Task: estimate the vdW-DF2 result for the (100) surface of MnAuZn2 (space group I-4m2) (4.0 Å film) (remark: doubtful: it includes the strain energy of another functional's geometry).
Answer: surface energy σ 1.03 J m⁻²

Q: What does EAM (force field) give for the (100) surface of MoPtNi2 (space group I-4m2) (5.4 Å film)?
A: The surface energy σ is 2.15 J m⁻².